DFT results

Calculations on GaAlInScO6 (space group R3, #146) with rSCAN (remark: doubtful: it includes the strain energy of another functional's geometry) yield an energy relative to the composition-weighted average of ScInAl2O6 and ScInGa2O6 in their R3 forms of 6.570 meV atom⁻¹.